First-principles data

- CeRu4As12 (Im-3, No. 204), T = 300 K: r²SCAN 50% quantile of the κL-weighted phonon frequency distribution for a 100 nm grain size 101 cm^-1, 90% quantile of the κL-weighted phonon frequency distribution for a 100 nm grain size 200 cm^-1